rev-vdW-DF2 run on HNEt2 adsorbed on bare Ru(0001), intact molecule, surface coverage 0.99 nm^-2 finished: shortest N_ads–Ru_surf bond distance = 2.25 Å